| Compound | Symmetry | Case | Functional | Remark | Total spin magnetic moment of the cell [μ_B] | Largest on-site spin moment [μ_B] |
|---|---|---|---|---|---|---|
| KNaRu2O6 | C2/c, monoclinic | Cs_K center, 1/4 substitution | r²SCAN+D3(BJ) | not the ground state | 8 | 0.484 |
| CaGeTe2 | Pm | Al substituting for Ge, 1 in 8 | r2SCAN meta-GGA | - | 1 | 0.287 |
| B1 ZnO | - | Na_Zn center, 1/27 substitution | r²SCAN+rVV10 | doubtful | 0.321 | 0.013 |
| MgCd5S6 | R3, rhombohedral | Sb_S center (site 4 of 4), 16.7% Sb doping | DFT-LDA | doubtful | 0.423 | 0.239 |
| GeS | - | Al_Ge center in a sheet, 1/16 substitution | DFT (PBEsol) | - | 1 | 0.170 |
| ordered Cd0.2Zn0.8O | Imm2, orthorhombic | N_O center (next to 2 Cd and 2 Zn), 1/15 substitution | r2SCAN meta-GGA | - | 1 | 0.602 |
| V2Ti2O7 | C2/m, monoclinic | Fe_Ti center, 1/6 substitution | r2SCAN meta-GGA | - | 16 | 3.767 |
| Te2As2Se | - | Sc_Te center in a sheet, 1/24 substitution | HSE06 hybrid DFT | - | 1 | 0.198 |